Compound  Case  Theory  Remark  Negative of the energy of occupied level 18 relative to vacuum, counted from the highest, degenerate levels grouped [eV]  Negative of the energy of occupied level 19 relative to vacuum, counted from the highest, degenerate levels grouped [eV]
gaseous c-C4HF7  name: heptafluorocyclobutane  G0W0@ωB97X-D3(BJ)//ωB97X-D3(BJ)  not checked against measurements  38.8  40.5